Calculated properties

As₂GeTe₄ (space group Pmn2₁, orthorhombic) by rev-vdW-DF2 → density 6.16 g/cm³, energy above competing phases 3 meV/atom; vs observed: As2GeTe4 (trigonal, R-3m): density 6.26 g/cm³ (X-ray density)
Al₄LiMgO₁₆V₆ (space group R3m, rhombohedral) by r2SCAN meta-GGA (remark: the magnetic order is undecided) → net moment 0.2 μB/atom
CuRbS₂Zn (space group I4̄m2, tetragonal), P at the S position by the study of a defect (r²SCAN+rVV10, against HSE06's band edges, with one trapped carrier's self-interaction removed) → defect's formation energy in mid-gap, under the growth that favours it 1.47 eV
tin ditelluride (space group P3̄m1, trigonal), (0001) surface by r2SCAN meta-GGA → work function 5.4 eV
GeO₂₄V₅Y₆ (space group P1̄, triclinic) by r²SCAN+U → volume 13 Å³/atom
PdPt₂Ti (space group P4/mmm, tetragonal), (111) surface by RPBE → adsorption energy of H by RPBE -0.45 eV
AsMg₆N₂P (space group Imm2, orthorhombic) by HSE06 hybrid DFT → calculated least direct gap 2.36 eV, calculated band gap with spin-orbit coupling 2.31 eV
CaCoGe (space group P4/nmm, tetragonal) by r2SCAN meta-GGA → largest atomic moment 1.30 μB, magnetisation 0.00 T, size of the spin polarisation at Fermi level 0.00 %, lead of parallel spins over the best other order -52.4 meV per magnetic atom
BiF₇Zn (space group Imma, orthorhombic), (010) surface by r²SCAN+rVV10 → semilocal ionisation energy 10.09 eV, semilocal electron affinity 8.50 eV
Ga2Ti2Sn2O9 (space group Pbam) by r2SCAN meta-GGA → energy of formation -2.3 eV/atom
FeCrO3 (space group R32) by r²SCAN+U → overpotential of oxygen evolution 1.10 V, free energy of the step from OH to O 2.33 eV, free energy of adsorbed OH 1.18 eV
CTe₃Zr₅ (space group P2₁/m, monoclinic), no spin by r2SCAN meta-GGA → energy of formation -0.8 eV/atom
RhNbO4 (space group Pna21) by HSEsol → energy of formation -2.0 eV/atom
NaLuPt6Ag2B2 (space group R3m) by r2SCAN meta-GGA → volume 16 Å³/atom
Ge₅Y₂ (space group Immm, orthorhombic), (110) surface by r2SCAN meta-GGA → surface energy 0.9 J/m2
Au₂N₃Ta₂Ti₂ (space group R3̄m, rhombohedral) by r2SCAN meta-GGA → density 13.07 g/cm³, energy above competing phases 147 meV/atom, cohesive energy 6.23 eV/atom, states at Fermi level 0.25 per eV per atom
Zr13N15 (space group C2/m) by r2SCAN meta-GGA → bulk modulus 194 GPa
HgNa₂Pd₉ (space group P4/mmm, tetragonal), (112) surface by r2SCAN meta-GGA → work function 4.0 eV
Sc3O (space group P-3m1) by r2SCAN meta-GGA → mean surface energy of the equilibrium shape 0.82 J/m², share of the equilibrium shape on its main form of face 48 %, flatness of the equilibrium shape 2.14, elongation of the equilibrium shape 1, sphericity of the equilibrium shape 0.83, formation energy of a 5 nm particle -1.386 eV per atom
nickel chromite (space group Imma, orthorhombic) by r²SCAN+U → shear modulus 65 GPa, Young's modulus 174 GPa
F₅KO₄W₂ (space group P2/c, monoclinic) by HSE06+D3 → energy of formation -2.5 eV/atom
Ba₁₆HfO₄₀OsW₆ (space group P1, triclinic), (111̄) surface by r2SCAN meta-GGA (remark: may be polar) → surface energy 0.6 J/m2
sodium bismuth sulfide (space group C2/c, monoclinic) by r²SCANh → net moment 0.0 μB/atom
CuGa₂Ir (space group P4/mmm, tetragonal) by r2SCAN meta-GGA → energy of formation -0.2 eV/atom